Computed values

We ran DFT (r2SCAN) on N on O's site in amorphous InGaZnO4 of low density (5.24 g/cm³) (charge -1, as a nitride ion, with N bonded to Ga at 1.80 Å, Ga at 1.82 Å, Zn at 1.93 Å) (remark: a learned potential made the glass) and found that its highest harmonic vibrational frequency of the defect atoms (host fixed) is 853 cm^-1 and its Bader charge on that N atom is -1.58 e.